ordered Mg0.2Zn0.8O in Immm / r2SCAN / electron effective mass 0.24 m₀
Zn4HgCdS6 in P3m1 / HSE06 / electron effective mass 0.20 m₀
chlorine (Cl) in Cmce / HSE06+D3 / electron effective mass 4.33 m₀
monoclinic AlNbO4 in C2/m, -1.6% uniaxial strain along [010] / PBEsol (remark: doubtful) / electron effective mass 1.32 m₀
SnZrMg2O6 in R3 / HSE06 / electron effective mass 0.46 m₀
magnesium orthotitanate (Mg2TiO4) in Imma, -2.4% biaxial strain in the (010) plane / PBEsol / electron effective mass 1.70 m₀
C6H6In2F2O4 in P-1, at 1 GPa / LDA / electron effective mass 0.91 m₀
C6Br6 in P2_1/c, -1.5% biaxial strain in the (100) plane / HSE06+D3 / electron effective mass 0.61 m₀
InAl3P2SbAs in Cm, -2% biaxial strain in the (100) plane / HSE06 (remark: doubtful) / electron effective mass 0.31 m₀
PbSnLi8O8 in Amm2 / MS0 / electron effective mass 0.59 m₀
MgCdHgSe3 in C2221 / r2SCAN / electron effective mass 0.11 m₀
HfMg2GeO6 in R3, +1.2% uniaxial strain along [0001] / r2SCAN / electron effective mass 0.49 m₀
ordered Ga0.875Al0.125Te0.375Se0.625 in P3m1, -1.5% biaxial strain in the (0001) plane / rev-vdW-DF2 (remark: doubtful) / electron effective mass 0.10 m₀
CH4N2O in Pnma / TASK (remark: doubtful) / electron effective mass 3.38 m₀
Mg2Ge3ZnO6 in Pm / rev-vdW-DF2 / electron effective mass 0.59 m₀
bismuth tungstate (Bi2WO6) in C2/m, -1% biaxial strain in the (100) plane / r2SCAN / electron effective mass 2.33 m₀